Simulation summary

ScInN<sub>2</sub> (P2/m)
functional: DFT (r2SCAN)
conduction-band effective mass: 0.48 m_e

NaAgHgGeSSe3 (P1)
functional: hybrid DFT (HSE06)
conduction-band effective mass: 0.15 m_e

CsLaTi2O6 (C2/m)
functional: SCAN
remark: doubtful
conduction-band effective mass: 2.25 m_e

Li<sub>2</sub>HgPbTe<sub>4</sub> (I-42m)
functional: hybrid DFT (HSE06)
remark: doubtful
conduction-band effective mass: 0.10 m_e

Ca<sub>2</sub>TiPbO<sub>6</sub> (Fm-3m)
functional: DFT-PBEsol
conduction-band effective mass: 0.39 m_e

K<sub>3</sub>TeO<sub>3</sub>F<sub>3</sub> (R3)
functional: DFT (r2SCAN)
conduction-band effective mass: 0.75 m_e

Fr4Br3I (Cmmm)
functional: GAM
conduction-band effective mass: 0.32 m_e

ZrPbO<sub>4</sub> (I4<sub>1</sub>/a)
functional: hybrid DFT (HSE06)
conduction-band effective mass: 0.42 m_e

SiGeS<sub>4</sub> (I4<sub>1</sub>/a)
functional: HSE06+D3(BJ)
conduction-band effective mass: 0.40 m_e

Sr<sub>2</sub>AuP (R-3m)
functional: M06-SX
conduction-band effective mass: 0.25 m_e

Na<sub>2</sub>AgScCl<sub>6</sub> (R-3)
functional: DFT (LDA)
conduction-band effective mass: 1.35 m_e

Cs<sub>3</sub>La<sub>3</sub>Te<sub>5</sub>S (Cm)
functional: TM
remark: doubtful
conduction-band effective mass: 0.65 m_e

TlGa<sub>3</sub>Al<sub>2</sub>N<sub>6</sub> (P3m1)
functional: HLE17
conduction-band effective mass: 0.19 m_e

Zr<sub>3</sub>S<sub>5</sub>Te (P31m)
functional: hybrid DFT (HSE06)
conduction-band effective mass: 0.63 m_e

Al<sub>3</sub>NP<sub>2</sub> (P-4m2)
functional: mTASK
conduction-band effective mass: 0.31 m_e

MgGaAlSe<sub>2</sub>STe (P1)
functional: PBEsol+D3
conduction-band effective mass: 0.23 m_e

Cd3ZnSe3Te (P3m1)
functional: DFT (LDA)
conduction-band effective mass: 0.06 m_e

rock salt sodium bromide
functional: rSCAN
conduction-band effective mass: 0.32 m_e

AcLuO<sub>2</sub>Se (C2/m)
functional: SG4
conduction-band effective mass: 0.39 m_e

Ca<sub>4</sub>N<sub>2</sub>ClI (P-6m2)
functional: DFT (r2SCAN)
conduction-band effective mass: 0.73 m_e

CsMgAs (C2/m)
functional: DFT (r2SCAN)
conduction-band effective mass: 0.18 m_e

Zn<sub>4</sub>SSe<sub>2</sub>Te (R3m)
functional: DFT-PBEsol
conduction-band effective mass: 0.09 m_e

LiSrAs (P-6m2)
functional: DFT-PBEsol
conduction-band effective mass: 0.79 m_e

Mo<sub>3</sub>WO<sub>12</sub> (P4)
functional: DFT-PBEsol
conduction-band effective mass: 0.21 m_e